Relaxed structures from a DFT study of C on Si's site near the interface of Al2O3 on 4H-SiC(0001)

They can include metastable forms and reference structures, such as a clean host or a free molecule. Learned potentials proposed many of the starting structures, and made any amorphous part.

A periodic cell (Al50C76H4O81Si74, charge -2), relaxed in r2SCAN:
285
Lattice="11.0974 0 0 -0.4268 11.0892 0 0.2194 0.2714 24.2736" pbc="T T T"
C 8.175 0.798 0.124
C 10.32 3.079 0.231
C 7.305 3.747 0.227
C 4.276 4.44 0.184
C 6.484 6.656 0.226
C 0.445 8.193 0.227
C 8.689 8.913 0.246
C 5.585 9.631 0.171
C 0.059 0.093 0.292
C 5.171 1.523 0.324
C 3.429 7.507 0.27
C 2.585 10.474 0.274
C 2.208 2.34 0.391
C 1.288 5.233 0.395
C 9.448 5.974 0.447
Si 6.479 0.267 0.818
Si 8.598 2.521 0.811
Si 4.739 6.193 0.788
Si 6.899 8.402 0.791
Si 0.456 1.842 0.903
Si 5.599 3.277 0.876
Si 7.712 5.448 0.937
Si 1.717 7.005 0.9
Si 3.918 9.206 0.897
Si 0.874 9.896 0.893
Si 9.002 10.683 0.86
Si 3.488 1.069 0.986
Si 2.637 4.061 1.034
Si 9.912 7.695 1.006
Si 10.699 4.738 1.075
C 6.465 0.301 2.727
C 8.592 2.525 2.733
C 4.742 6.253 2.702
C 6.928 8.447 2.685
C 3.875 9.216 2.746
C 3.467 1.059 2.819
C 0.492 1.812 2.787
C 5.594 3.289 2.776
C 7.706 5.471 2.821
C 1.769 6.958 2.803
C 0.911 9.926 2.776
C 9.026 10.674 2.752
C 2.624 4.045 2.874
C 10.711 4.741 2.898
C 9.888 7.703 2.85
Si 1.756 0.559 3.425
Si 9.868 1.31 3.405
Si 6.879 2.037 3.39
Si 8.154 7.209 3.418
Si 5.198 7.989 3.396
Si 2.197 8.693 3.419
Si 10.299 9.443 3.424
Si 7.315 10.163 3.389
Si 4.338 10.905 3.423
Si 3.905 2.785 3.453
Si 0.917 3.521 3.49
Si 8.979 4.242 3.451
Si 5.967 5.039 3.464
Si 3.109 5.778 3.49
Si 0.075 6.476 3.476
C 5.237 8.146 5.17
C 1.753 0.553 5.31
C 9.877 1.318 5.3
C 6.866 2.042 5.287
C 3.882 2.751 5.314
C 8.963 4.264 5.328
C 0.105 6.463 5.343
C 8.167 7.219 5.301
C 2.204 8.694 5.304
C 10.307 9.439 5.307
C 7.348 10.194 5.281
C 4.311 10.939 5.301
C 0.919 3.517 5.354
C 5.871 5.052 5.384
C 3.198 5.729 5.401
Si 6.459 0.309 5.9
Si 3.465 1.049 5.925
Si 0.486 1.796 5.938
Si 8.56 2.529 5.926
Si 10.714 4.741 5.946
Si 7.646 5.516 5.928
Si 1.851 6.951 5.947
Si 9.881 7.702 5.924
Si 6.847 8.455 5.877
Si 3.951 9.166 5.879
Si 0.922 9.909 5.927
Si 9.024 10.678 5.916
Si 5.552 3.303 5.956
Si 2.69 4.027 5.981
C 4.564 5.494 6.216
C 4.734 6.153 7.675
C 6.449 0.282 7.797
C 3.462 1.033 7.816
C 0.479 1.764 7.826
C 8.576 2.512 7.819
C 5.625 3.227 7.833
C 10.71 4.732 7.831
C 7.728 5.48 7.805
C 1.767 6.94 7.827
C 9.872 7.699 7.803
C 6.875 8.43 7.784
C 3.897 9.167 7.794
C 0.913 9.896 7.815
C 9.012 10.654 7.805
C 2.586 3.971 7.854
Si 4.323 4.472 8.348
Si 8.139 0.78 8.429
Si 5.181 1.518 8.426
Si 10.285 2.995 8.433
Si 7.307 3.765 8.448
Si 9.43 5.981 8.433
Si 6.418 6.694 8.377
Si 3.502 7.415 8.375
Si 0.485 8.167 8.439
Si 8.571 8.919 8.418
Si 5.599 9.643 8.432
Si 2.623 10.393 8.434
Si 10.725 11.121 8.429
Si 2.187 2.259 8.454
Si 1.331 5.21 8.454
C 8.117 0.771 10.336
C 5.175 1.528 10.305
C 10.271 2.977 10.324
C 4.324 4.458 10.318
C 9.453 5.992 10.313
C 6.447 6.684 10.3
C 3.469 7.414 10.307
C 0.486 8.152 10.345
C 8.569 8.923 10.307
C 10.725 11.103 10.319
C 2.194 2.257 10.372
C 7.323 3.785 10.372
C 1.327 5.192 10.366
C 5.585 9.639 10.355
C 2.612 10.403 10.353
Si 0.471 1.747 10.904
Si 8.552 2.493 10.889
Si 5.614 3.256 10.901
Si 2.634 3.988 10.931
Si 10.691 4.721 10.938
Si 4.757 6.185 10.913
Si 1.764 6.905 10.938
Si 9.856 7.712 10.948
Si 3.879 9.134 10.928
Si 0.908 9.873 10.94
Si 8.992 10.64 10.896
Si 6.402 0.274 10.973
Si 3.489 1.046 10.957
Si 7.775 5.532 11.011
Si 6.863 8.398 10.968
H 0.482 1.692 12.383
H 4.721 6.181 12.412
O 10.587 4.67 12.528
O 9.068 10.724 12.539
O 6.18 0.318 12.613
O 3.637 1.138 12.647
O 8.437 2.432 12.564
O 5.621 3.183 12.589
O 2.775 4.006 12.63
O 1.851 6.868 12.616
O 9.745 7.892 12.612
O 6.905 8.262 12.574
O 3.737 9.223 12.598
O 0.884 9.692 12.598
O 8 5.691 12.657
Al 4.033 2.911 13.538
Al 8.11 7.419 13.536
Al 4.243 10.802 13.453
Al 9.347 4.119 13.642
Al 2.025 8.488 13.643
Al 9.555 1.058 13.728
Al 6.903 2.367 13.744
Al 10.151 9.442 13.669
Al 2.557 5.428 13.899
O 10.315 2.631 14.138
O 10.459 11.127 14.412
O 7.957 1.034 14.605
O 5.144 1.975 14.646
O 7.735 3.776 14.591
O 8.69 8.907 14.61
O 2.721 10.134 14.593
O 3.937 4.405 14.723
O 2.875 7.088 14.722
O 0.474 8.785 14.768
Al 1.079 11.03 14.847
O 2.013 1.661 14.893
Al 0.702 2.804 15.043
O 1.269 4.554 14.953
O 9.761 5.238 15.045
O 5.149 10.462 15.13
O 7.614 6.823 15.232
Al 7.946 5.143 15.721
Al 6.677 11.187 15.773
Al 0.14 5.497 15.963
Al 3.819 9.62 16.058
Al 4.727 1.389 16.24
Al 8.139 8.387 16.211
Al 4.433 4.402 16.409
Al 2.835 7.169 16.477
O 10.951 2.408 16.633
O 0.966 6.901 16.614
Al 0.364 8.628 16.593
O 0.577 10.668 16.609
O 6.22 4.387 16.762
O 4.53 8.006 16.821
O 6.386 1.384 16.897
O 2.312 8.888 16.851
O 7.36 10.019 16.892
O 3.465 11.126 17.019
O 4.037 2.785 17.136
O 9.694 8.463 17.151
O 8.881 5.081 17.316
O 3.245 5.543 17.265
Al 0.226 0.945 17.532
O 0.34 4.72 17.63
Al 6.833 2.952 17.697
Al 10.029 3.587 17.748
O 7.28 7.45 17.712
Al 1.915 10.449 17.849
O 8.517 2.641 18.078
Al 5.618 7.784 18.211
O 1.832 1.109 18.356
Al 1.87 5.183 18.414
Al 8.639 6.493 18.361
O 9.642 11.25 18.519
Al 3.262 2.124 18.579
O 0.579 9.07 18.612
Al 7.117 10.32 18.678
O 5.533 9.494 18.879
Al 9.899 9.089 18.988
O 10.611 2.654 19.242
O 2.362 3.568 19.201
Al 9.14 1.479 19.396
O 6.151 3.472 19.363
O 9.823 7.246 19.425
O 2.68 10.024 19.357
O 7.366 0.82 19.543
O 4.592 1.2 19.474
O 5.351 6.473 19.529
O 8.175 9.297 19.602
O 1.687 6.445 19.685
Al 4.301 10.479 19.676
O 8.127 5.521 19.764
Al 1.775 8.429 19.836
Al 6.467 5.129 19.956
Al 0.993 2.86 20.119
Al 5.898 2.068 20.471
O 3.384 8.148 20.59
Al 9.43 6.292 20.931
O 10.202 9.744 20.889
O 1.511 1.384 21.025
Al 4.42 6.915 21.094
O 9.612 1.182 21.196
O 0.674 4.196 21.2
Al 1.51 5.819 21.443
Al 8.537 9.2 21.405
O 4.525 10.333 21.434
Al 11.148 0.277 21.489
O 1.358 9.081 21.526
O 4.41 2.57 21.605
O 3.42 5.477 21.603
O 11.023 6.846 21.739
O 8.287 7.411 21.714
O 7.199 2.352 21.791
O 6.449 5.16 21.788
O 5.739 7.897 21.856
O 9.247 4.701 22.02
Al 3.024 9.345 22.046
O 7.288 10.373 21.962
Al 2.96 1.461 22.136
Al 8.264 0.96 22.394
Al 7.653 3.968 22.542
Al 5.771 9.617 22.492
Al 3.932 4.078 22.642
Al 6.891 6.8 22.584
Al 0.025 8.493 22.578
Al 10.843 4.22 22.758
O 2.742 10.972 23.009
O 0.398 0.399 23.136
O 3.508 8.021 23.102
O 9.411 9.164 23.095
O 2.591 2.84 23.18
O 1.231 5.275 23.231
H 5.372 1.798 23.503
H 9.697 6.286 23.632

A periodic cell (Al50C76H4O81Si74, charge -2), relaxed in r2SCAN:
285
Lattice="11.0974 0 0 -0.4268 11.0892 0 0.2194 0.2714 24.2736" pbc="T T T"
C 8.179 0.775 0.125
C 10.333 3.061 0.225
C 7.32 3.724 0.207
C 4.287 4.418 0.176
C 6.492 6.634 0.223
C 0.451 8.181 0.223
C 5.588 9.602 0.186
C 0.061 0.073 0.298
C 5.176 1.488 0.303
C 3.439 7.486 0.283
C 8.684 8.89 0.269
C 2.592 10.452 0.303
C 2.219 2.32 0.399
C 1.302 5.217 0.389
C 9.474 5.958 0.414
Si 6.484 0.24 0.819
Si 8.609 2.502 0.803
Si 5.611 3.241 0.846
Si 4.75 6.165 0.789
Si 6.889 8.371 0.815
Si 0.463 1.824 0.902
Si 7.744 5.429 0.906
Si 1.721 6.99 0.901
Si 3.932 9.175 0.929
Si 0.875 9.879 0.897
Si 9.002 10.661 0.866
Si 3.5 1.05 0.997
Si 2.652 4.045 1.031
Si 9.921 7.674 1.004
Si 10.715 4.724 1.067
C 6.47 0.266 2.727
C 8.605 2.502 2.726
C 5.608 3.231 2.726
C 4.763 6.184 2.705
C 6.897 8.403 2.735
C 3.479 1.035 2.834
C 0.497 1.793 2.788
C 7.756 5.454 2.765
C 1.775 6.945 2.8
C 9.891 7.685 2.848
C 3.9 9.165 2.798
C 0.912 9.912 2.776
C 9.019 10.645 2.759
C 2.639 4.026 2.876
C 10.733 4.726 2.887
Si 1.761 0.544 3.427
Si 9.871 1.286 3.402
Si 6.893 2.003 3.379
Si 3.933 2.773 3.447
Si 9.004 4.22 3.448
Si 6.057 4.945 3.435
Si 8.163 7.171 3.419
Si 5.175 7.867 3.43
Si 2.186 8.679 3.429
Si 10.299 9.421 3.426
Si 7.306 10.125 3.389
Si 4.346 10.877 3.438
Si 0.932 3.509 3.476
Si 3.114 5.761 3.488
Si 0.079 6.462 3.486
C 6.175 4.833 5.206
C 1.762 0.552 5.31
C 9.882 1.278 5.297
C 6.902 1.953 5.279
C 3.93 2.758 5.32
C 0.972 3.529 5.343
C 9.07 4.217 5.325
C 8.165 7.172 5.303
C 2.156 8.705 5.301
C 10.291 9.424 5.309
C 7.282 10.089 5.282
C 4.316 10.867 5.314
C 3.171 5.829 5.396
C 0.081 6.471 5.351
C 5.087 7.812 5.363
Si 6.451 0.254 5.912
Si 3.486 1.035 5.922
Si 0.5 1.792 5.933
Si 8.587 2.504 5.915
Si 5.66 3.272 5.883
Si 2.705 4.055 5.939
Si 10.756 4.74 5.945
Si 7.713 5.429 5.889
Si 9.866 7.685 5.926
Si 6.828 8.347 5.92
Si 0.899 9.918 5.932
Si 8.993 10.633 5.915
Si 1.829 6.988 5.982
Si 3.867 9.091 5.968
C 4.21 6.749 6.203
C 4.699 6.275 7.665
C 6.446 0.289 7.804
C 3.462 1.054 7.81
C 0.484 1.784 7.82
C 8.577 2.514 7.812
C 5.621 3.263 7.789
C 2.625 4.015 7.82
C 10.725 4.737 7.831
C 7.741 5.481 7.788
C 9.856 7.71 7.808
C 6.86 8.431 7.807
C 0.901 9.914 7.822
C 8.999 10.656 7.804
C 1.725 6.963 7.855
C 3.877 9.215 7.851
Si 8.135 0.79 8.428
Si 5.179 1.548 8.408
Si 2.201 2.292 8.432
Si 10.284 3.009 8.428
Si 7.311 3.781 8.428
Si 4.349 4.538 8.355
Si 9.431 5.986 8.429
Si 6.42 6.692 8.374
Si 3.452 7.467 8.374
Si 8.562 8.924 8.428
Si 10.717 11.14 8.427
Si 1.331 5.239 8.453
Si 0.46 8.185 8.455
Si 5.584 9.665 8.458
Si 2.605 10.431 8.456
C 8.113 0.789 10.334
C 5.172 1.562 10.292
C 10.268 2.996 10.318
C 4.331 4.516 10.286
C 9.45 6.008 10.312
C 6.443 6.705 10.299
C 3.44 7.461 10.341
C 8.562 8.942 10.315
C 10.716 11.131 10.319
C 2.196 2.296 10.352
C 7.323 3.802 10.357
C 1.324 5.217 10.365
C 0.47 8.181 10.359
C 5.577 9.665 10.376
C 2.597 10.442 10.37
Si 0.473 1.776 10.895
Si 8.551 2.512 10.882
Si 5.617 3.289 10.885
Si 2.633 4.024 10.914
Si 10.687 4.739 10.936
Si 4.745 6.239 10.915
Si 3.862 9.167 10.946
Si 8.986 10.661 10.898
Si 6.398 0.307 10.973
Si 3.483 1.082 10.95
Si 7.77 5.548 11.005
Si 1.752 6.935 10.953
Si 9.847 7.729 10.954
Si 6.857 8.418 10.975
Si 0.895 9.9 10.952
H 0.503 1.722 12.374
H 4.721 6.189 12.413
O 10.581 4.676 12.525
O 9.065 10.738 12.541
O 6.178 0.377 12.617
O 3.63 1.179 12.64
O 8.433 2.449 12.557
O 5.612 3.216 12.572
O 2.794 4.039 12.609
O 1.824 6.882 12.634
O 9.735 7.902 12.618
O 6.897 8.272 12.581
O 3.735 9.268 12.615
O 0.873 9.715 12.61
O 7.991 5.702 12.652
Al 4.036 2.939 13.526
Al 8.103 7.424 13.538
Al 4.235 10.847 13.461
Al 9.34 4.119 13.635
Al 9.552 1.062 13.735
Al 6.895 2.361 13.724
Al 2.018 8.506 13.653
Al 10.142 9.45 13.675
Al 2.549 5.446 13.896
O 10.312 2.635 14.135
O 10.445 11.131 14.427
O 7.954 1.038 14.604
O 5.136 1.982 14.632
O 7.725 3.775 14.583
O 8.68 8.915 14.614
O 2.712 10.152 14.605
O 3.932 4.416 14.72
O 2.878 7.102 14.723
O 0.468 8.796 14.773
O 2.001 1.66 14.898
O 1.266 4.557 14.947
Al 1.066 11.032 14.857
Al 0.696 2.806 15.046
O 9.756 5.237 15.04
O 5.141 10.488 15.137
O 7.614 6.823 15.232
Al 7.944 5.14 15.714
Al 6.681 11.193 15.778
Al 0.135 5.497 15.961
Al 3.814 9.627 16.06
Al 4.729 1.385 16.229
Al 8.137 8.386 16.214
Al 4.431 4.402 16.406
Al 2.832 7.171 16.479
O 10.945 2.404 16.634
O 0.962 6.902 16.608
Al 0.361 8.629 16.597
O 0.572 10.669 16.62
O 6.218 4.389 16.761
O 4.528 8.011 16.822
O 6.387 1.391 16.892
O 2.308 8.889 16.853
O 7.355 10.019 16.896
O 3.462 11.132 17.026
O 4.037 2.782 17.127
O 9.692 8.463 17.153
O 8.88 5.073 17.31
O 3.243 5.543 17.262
Al 0.223 0.946 17.543
O 0.341 4.716 17.627
Al 6.835 2.954 17.694
O 7.28 7.447 17.712
Al 10.029 3.581 17.751
Al 1.913 10.446 17.856
O 8.518 2.638 18.088
Al 5.618 7.779 18.21
O 1.831 1.105 18.369
Al 1.873 5.172 18.413
Al 8.636 6.481 18.357
O 9.641 11.241 18.528
Al 3.271 2.114 18.572
O 0.577 9.064 18.621
Al 7.119 10.312 18.684
O 5.536 9.484 18.888
Al 9.897 9.074 18.991
O 10.62 2.639 19.241
O 2.37 3.557 19.197
Al 9.141 1.47 19.402
O 6.148 3.462 19.361
O 9.823 7.232 19.418
O 2.686 10.008 19.356
O 7.366 0.811 19.545
O 4.596 1.188 19.473
O 5.352 6.464 19.523
O 8.178 9.289 19.608
O 1.693 6.436 19.682
Al 4.303 10.468 19.684
O 8.128 5.507 19.757
Al 1.777 8.423 19.843
Al 6.468 5.119 19.952
Al 1.006 2.839 20.118
Al 5.905 2.053 20.466
O 3.38 8.133 20.606
Al 9.437 6.277 20.925
O 10.2 9.716 20.913
O 1.517 1.366 21.038
Al 4.424 6.899 21.088
O 9.615 1.164 21.198
O 0.687 4.179 21.196
Al 1.518 5.807 21.439
Al 8.527 9.182 21.413
O 4.521 10.321 21.442
Al 11.152 0.26 21.493
O 1.361 9.084 21.531
O 4.415 2.553 21.605
O 3.428 5.462 21.598
O 11.031 6.838 21.73
O 8.287 7.391 21.705
O 7.207 2.336 21.784
O 6.455 5.145 21.782
O 5.742 7.88 21.852
O 9.26 4.684 22.005
O 7.278 10.357 21.966
Al 2.974 1.438 22.146
Al 3.024 9.329 22.062
Al 8.264 0.941 22.395
Al 7.666 3.951 22.527
Al 5.764 9.595 22.503
Al 3.936 4.061 22.638
Al 6.893 6.783 22.581
Al 0.016 8.492 22.572
Al 10.854 4.206 22.753
O 2.756 10.952 23.036
O 0.387 0.36 23.142
O 3.525 8.018 23.119
O 9.388 9.133 23.112
O 2.602 2.817 23.188
O 1.246 5.261 23.225
H 5.367 1.73 23.484
H 9.76 6.282 23.602

A periodic cell (Al50C76H4O81Si74, charge -1, net moment 1 μB), relaxed in r2SCAN:
285
Lattice="11.0974 0 0 -0.4268 11.0892 0 0.2194 0.2714 24.2736" pbc="T T T"
C 8.173 0.798 0.123
C 10.319 3.079 0.23
C 7.303 3.747 0.227
C 4.275 4.441 0.186
C 6.481 6.656 0.226
C 0.442 8.194 0.226
C 8.684 8.912 0.249
C 5.583 9.63 0.173
C 0.057 0.091 0.292
C 5.169 1.524 0.326
C 3.427 7.51 0.275
C 2.584 10.475 0.278
C 2.208 2.34 0.391
C 1.285 5.233 0.394
C 9.444 5.974 0.449
Si 6.478 0.266 0.812
Si 8.598 2.521 0.803
Si 4.737 6.195 0.78
Si 6.896 8.403 0.788
Si 0.454 1.841 0.895
Si 5.598 3.278 0.869
Si 7.709 5.448 0.933
Si 1.713 7.006 0.895
Si 3.917 9.208 0.897
Si 0.872 9.895 0.89
Si 9 10.682 0.856
Si 3.486 1.071 0.988
Si 2.635 4.061 1.028
Si 9.91 7.695 1.001
Si 10.696 4.738 1.069
C 6.464 0.301 2.726
C 8.592 2.525 2.731
C 4.74 6.254 2.703
C 6.923 8.447 2.689
C 3.466 1.062 2.826
C 0.49 1.81 2.785
C 5.592 3.288 2.778
C 7.702 5.47 2.824
C 1.768 6.956 2.807
C 3.876 9.216 2.752
C 0.911 9.925 2.777
C 9.025 10.673 2.752
C 2.621 4.043 2.876
C 10.707 4.741 2.895
C 9.886 7.702 2.85
Si 1.753 0.558 3.422
Si 9.866 1.307 3.399
Si 6.881 2.035 3.375
Si 8.977 4.24 3.445
Si 5.964 5.036 3.449
Si 8.153 7.21 3.415
Si 5.195 7.987 3.39
Si 2.195 8.693 3.416
Si 10.298 9.442 3.421
Si 7.315 10.163 3.382
Si 4.338 10.907 3.419
Si 3.903 2.787 3.451
Si 0.909 3.519 3.474
Si 3.106 5.774 3.476
Si 0.072 6.476 3.472
C 5.226 8.111 5.185
C 1.753 0.552 5.309
C 9.874 1.316 5.298
C 6.873 2.042 5.28
C 3.883 2.764 5.328
C 0.905 3.517 5.345
C 8.96 4.261 5.326
C 0.102 6.461 5.342
C 8.163 7.217 5.3
C 2.204 8.688 5.303
C 10.305 9.437 5.306
C 7.341 10.19 5.278
C 4.313 10.935 5.3
C 5.849 5.064 5.395
C 3.222 5.725 5.413
Si 6.457 0.303 5.902
Si 3.464 1.044 5.928
Si 0.481 1.785 5.939
Si 8.569 2.527 5.928
Si 5.583 3.267 5.938
Si 10.704 4.746 5.948
Si 7.655 5.516 5.932
Si 9.879 7.702 5.924
Si 6.848 8.454 5.88
Si 3.945 9.166 5.882
Si 0.919 9.906 5.928
Si 9.021 10.673 5.916
Si 2.631 4.003 5.96
Si 1.84 6.955 5.952
C 4.641 5.8 6.098
C 4.729 6.134 7.639
C 6.447 0.284 7.795
C 3.461 1.028 7.815
C 0.477 1.765 7.825
C 8.571 2.511 7.818
C 5.608 3.238 7.821
C 2.604 3.974 7.839
C 10.711 4.728 7.83
C 7.731 5.477 7.805
C 1.762 6.937 7.827
C 9.869 7.697 7.802
C 6.869 8.427 7.784
C 3.897 9.161 7.794
C 0.911 9.893 7.814
C 9.009 10.652 7.804
Si 8.139 0.777 8.434
Si 5.177 1.516 8.427
Si 10.281 2.992 8.438
Si 4.32 4.463 8.424
Si 9.433 5.98 8.438
Si 6.426 6.691 8.379
Si 3.49 7.415 8.378
Si 0.479 8.166 8.443
Si 8.57 8.918 8.422
Si 5.597 9.643 8.436
Si 2.619 10.389 8.438
Si 10.723 11.119 8.433
Si 2.188 2.254 8.454
Si 7.306 3.765 8.45
Si 1.329 5.209 8.455
C 8.116 0.77 10.335
C 5.175 1.532 10.302
C 10.269 2.976 10.324
C 4.324 4.468 10.331
C 9.451 5.991 10.313
C 6.443 6.685 10.294
C 3.469 7.413 10.304
C 0.484 8.15 10.343
C 8.569 8.923 10.307
C 10.725 11.102 10.32
C 2.195 2.26 10.368
C 7.319 3.784 10.369
C 1.325 5.19 10.363
C 5.583 9.641 10.351
C 2.611 10.403 10.352
Si 0.47 1.746 10.907
Si 8.55 2.491 10.895
Si 5.618 3.251 10.915
Si 2.623 3.987 10.943
Si 10.686 4.72 10.941
Si 4.76 6.199 10.926
Si 1.761 6.904 10.942
Si 3.879 9.137 10.931
Si 0.907 9.869 10.944
Si 8.992 10.64 10.901
Si 6.402 0.274 10.975
Si 3.488 1.045 10.959
Si 7.773 5.532 11.012
Si 9.854 7.711 10.953
Si 6.863 8.402 10.968
H 0.49 1.696 12.383
H 4.729 6.186 12.42
O 10.581 4.67 12.529
O 9.067 10.725 12.54
O 6.177 0.316 12.609
O 3.635 1.135 12.643
O 8.432 2.434 12.563
O 5.611 3.184 12.594
O 2.775 4.005 12.631
O 1.852 6.865 12.613
O 9.742 7.891 12.612
O 6.9 8.262 12.571
O 3.743 9.221 12.595
O 0.885 9.682 12.596
O 7.987 5.698 12.651
Al 8.105 7.423 13.541
Al 4.246 10.796 13.459
Al 4.019 2.899 13.554
Al 9.559 1.051 13.737
Al 9.352 4.113 13.654
Al 2.015 8.483 13.655
Al 10.157 9.436 13.679
Al 6.903 2.368 13.754
Al 2.555 5.426 13.914
O 10.32 2.626 14.135
O 10.474 11.125 14.405
O 7.957 1.032 14.605
O 5.146 1.966 14.645
O 7.736 3.777 14.59
O 8.687 8.911 14.608
O 2.719 10.135 14.589
O 3.935 4.4 14.726
O 2.873 7.086 14.723
O 0.469 8.766 14.768
O 2.028 1.68 14.877
Al 1.091 11.05 14.853
Al 0.704 2.809 15.047
O 1.265 4.558 14.953
O 9.761 5.237 15.047
O 5.153 10.454 15.126
O 7.615 6.823 15.231
Al 7.942 5.143 15.726
Al 6.679 11.182 15.774
Al 0.138 5.5 15.97
Al 3.823 9.618 16.059
Al 4.733 1.391 16.247
Al 8.141 8.387 16.214
Al 4.437 4.404 16.413
Al 2.837 7.169 16.481
O 10.956 2.405 16.631
O 0.972 6.899 16.624
Al 0.367 8.625 16.596
O 0.584 10.678 16.606
O 6.227 4.387 16.758
O 4.531 8.005 16.82
O 2.312 8.889 16.846
O 6.392 1.383 16.896
O 7.362 10.017 16.894
O 3.469 11.126 17.015
O 4.043 2.787 17.138
O 9.698 8.464 17.149
O 8.883 5.078 17.317
O 3.249 5.543 17.265
Al 0.231 0.948 17.543
O 0.342 4.716 17.631
Al 6.84 2.951 17.696
Al 10.032 3.583 17.749
O 7.284 7.448 17.712
Al 1.919 10.451 17.849
O 8.523 2.636 18.079
Al 5.622 7.784 18.208
O 1.84 1.109 18.361
Al 1.872 5.184 18.413
Al 8.643 6.491 18.362
O 9.649 11.242 18.526
Al 3.268 2.128 18.583
O 0.581 9.074 18.61
Al 7.118 10.32 18.68
O 5.536 9.492 18.881
Al 9.899 9.09 18.985
O 10.62 2.642 19.238
O 2.367 3.57 19.203
Al 9.144 1.474 19.397
O 6.156 3.47 19.361
O 9.825 7.248 19.425
O 2.687 10.018 19.352
O 7.367 0.82 19.547
O 4.595 1.199 19.475
O 5.355 6.471 19.524
O 8.178 9.3 19.605
O 1.689 6.447 19.685
Al 4.304 10.478 19.675
O 8.131 5.52 19.767
Al 1.777 8.431 19.835
Al 6.471 5.127 19.952
Al 0.999 2.857 20.119
Al 5.906 2.063 20.466
O 3.382 8.145 20.598
Al 9.432 6.294 20.93
O 10.204 9.733 20.906
O 1.515 1.383 21.03
Al 4.422 6.909 21.081
O 9.616 1.178 21.198
O 0.676 4.195 21.198
Al 1.511 5.821 21.44
Al 8.532 9.198 21.405
O 4.522 10.335 21.435
Al 11.154 0.274 21.488
O 1.361 9.091 21.525
O 4.415 2.57 21.606
O 3.421 5.478 21.605
O 11.025 6.848 21.741
O 8.286 7.409 21.716
O 7.202 2.35 21.793
O 6.447 5.158 21.788
O 5.734 7.893 21.858
O 9.248 4.701 22.023
Al 3.025 9.344 22.045
O 7.284 10.371 21.965
Al 2.969 1.46 22.134
Al 8.265 0.957 22.388
Al 7.654 3.967 22.537
Al 5.766 9.615 22.489
Al 3.936 4.078 22.636
Al 6.888 6.798 22.58
Al 0.018 8.504 22.564
Al 10.844 4.217 22.752
O 2.749 10.974 23.019
O 0.398 0.39 23.138
O 3.506 8.03 23.113
O 9.402 9.163 23.103
O 2.597 2.837 23.183
O 1.231 5.271 23.233
H 5.366 1.799 23.506
H 9.691 6.285 23.633
